First-principles data

Within r²SCAN, scandium replacing tantalum ($\mathrm{Sc_{Ta}}$) in ferroelectric lithium metatantalate (R3c, no. 161) (remark: this charge state isn't settled) is found to have a closest scandium–oxygen distance, charge state +2 of 1.96 Å, a Sc displacement from the ideal lattice site, charge state +2 of 0.27 Å, a closest scandium–oxygen distance, charge state +1 of 1.95 Å, a Sc displacement from the ideal lattice site, charge state +1 of 0.51 Å, a closest scandium–oxygen distance, charge state -1 of 2.02 Å and a Sc displacement from the ideal lattice site, charge state -1 of 0.11 Å.